Mg6SeSTe4 in No. 8 by LAK → electron effective mass 0.24 mₑ